At the r2SCAN-D4//ωB97X-D3(BJ) level, the gas-phase ion-pair dissociation e⁻ + SiHClBr$_2$ → SiHBr$_2$⁺ + Cl⁻ + e⁻ (remark: not checked against measurements) shows a thermochemical threshold energy at 0 K of 8.67 eV.